Simulation summary

| compound | symmetry | method | result |
|---|---|---|---|
| RbBaFe2Cl8 | C2/m | r2SCAN+U+rVV10 | calculated energy band gap 0.00 eV |
| C10H16Cl2N2O4 | P21/c, no. 14 | r2SCAN+rVV10 | distance between the nearest hydrogen and nitrogen atoms 1.04 Å; distance between the nearest carbon and hydrogen atoms 1.09 Å; distance between the nearest carbon and oxygen atoms 1.24 Å; nearest-neighbour C–C distance 1.39 Å; distance between the nearest carbon and chlorine atoms 1.74 Å |